When UTaB4 (P6/mmm) is calculated with r²SCAN, the U-site μ_spin magnitude (incl. SOC) is 0.84 μ_B.
We ran r²SCAN on SrIn6Sn2 (P4/mmm) and found that its spectral width of the indefinite-permittivity range is 0.00 eV and its average imaginary part of the interband relative permittivity (800–2500 nm) is 78.
We ran r²SCAN+rVV10 on LiHAt (C2/m) and found that its a-axis hole mass mh,a is 1.9 m₀, its hole effective mass along b is 2.1 m₀ and its hole effective mass along the c axis is 15 m₀.
We ran r²SCAN on Sc6MgSn intermetallic (P4/mmm) and found that its mean atoms-in-molecules (AIM) charge on Sc is 0.49 e, its mean atoms-in-molecules (AIM) charge on Mg is -0.48 e and its mean atoms-in-molecules (AIM) charge on Sn is -2.44 e.
When RhIrZn2 (Fm-3m) is calculated with r²SCAN, the cell volume per atom is 13 A^3/atom.
We ran r²SCAN+U+rVV10 on sodium thallium iron chloride (NaTlFeCl5) (C2/c) and found that its enthalpy of formation is -1.3 eV atom⁻¹.
We ran r²SCAN on WFe4Pd (F-43m) (remark: metallic, and in good metals electrons carry most of the heat) and found that its K/G is 1.89, its compressional wave velocity is 5.32 km s⁻¹, its sound velocity vT (shear mode) is 2.96 km s⁻¹, its mean sound speed is 3.30 km s⁻¹, its Debye temp. is 421 K and its κL,min is 1.2 W/mK.
When calcium cerium nitride (Ca2CeN2) (R-3m) is calculated with r²SCAN+rVV10, the cell volume per atom is 20 A^3/atom.
When OsCl3F (Pmma) is calculated with HSE, the theoretical direct gap Eg^dir is 2.26 eV.
When rubidium potassium barium bromide (RbKBa2Br6) (R3) is calculated with r²SCAN+SOC, the SOC-induced valence-band spin splitting is 0.00 meV and the spin splitting of the conduction band is 0.00 meV.
We ran HSE on AgMn(IO3)4 (P-1) and found that its theoretical energy gap is 3.2 eV.
When molybdenum manganese zinc carbide (Mo2Mn4Zn3C3) (C2/c) is calculated with r²SCAN, the mean atoms-in-molecules (AIM) charge on Mo is 0.98 e, the mean atoms-in-molecules (AIM) charge on Mn is 0.77 e, the mean atoms-in-molecules (AIM) charge on Zn is -0.24 e and the mean atoms-in-molecules (AIM) charge on C is -1.45 e.